Compound; Space group; Case; Theory; Remark; Result; experimental value
GeSi5C2(11-20) surface; P3m1; 5.0 Å thick film; WC; -; density of states within about 0.2 eV of the Fermi energy 0.569 states/eV per atom; -
CsRb4F5(100) surface; C2/m; 11.6 Å thick film; HSE06; -; calculated VBM–CBM gap 5.42 eV; -
Ca3MgO4; P4/mmm; neutral vacant oxygen site (next to 2 Ca and 4 Mg), 32-atom supercell, referenced to the pure elements; revTPSS; doubtful: it includes the strain energy of another functional's geometry; E_f 5.95 eV; -
Sn3Si4C3; Cm; -; PBEsol; -; density of states within about 0.4 eV of the Fermi energy 0.189 states/eV per atom; -
Ba2MgH6; P-3m1; -; r2SCAN+D3(BJ); -; cell volume per atom 13.8 Å^3/atom; -
MgCdHgTe3(010) surface; Cm; 9.2 Å thick film; SCAN+rVV10; doubtful: it includes the strain energy of another functional's geometry; E_surf 0.32 J m-2; -
Ba2RuAlO6; R-3m; neutral Ru-on-Al antisite (site 2 of 2), 40-atom cell, from the pure elements; MACE-MPA-0 (machine-learned potential); not the ground state; E_f 4.77 eV; -
Fe5Ir(101) surface; P4/mmm; 8.0 Å thick film; r2SCAN; -; workfunction 4.11 eV; -
bct Sn(001) surface; I4/mmm; 16.9 Å thick film; optB86b-vdW; doubtful: it includes the strain energy of another functional's geometry; E_surf 0.54 J m-2; Sn (phase not stated): mean surface energy = 0.685 J/m² (at high temperature, zero creep)
AgCuAl2Se4; Amm2; -; r2SCAN; -; elastic Debye temperature θ_D 248.5 K; -
Ag2FeSiS4; Pc; -; r2SCAN; -; largest local spin magnetic moment μ_spin 3.360 μ_B; -
B2 RbH; -; barium substituting for rubidium, site fraction 1/16; r2SCAN; -; "lattice parameter a 3.589 Å; mean distance between the dopant and its 8 nearest neighbours 2.914 Å; relative change in volume per atom 1.528 %"; -